DFT results

compound  symmetry  case  method  remark  ionization energy [eV]
(100)-oriented La2SnSe5 surface  Pbam  8.1 Å film  HISS+SOC  doubtful: this k-mesh is coarse for a metal  6.55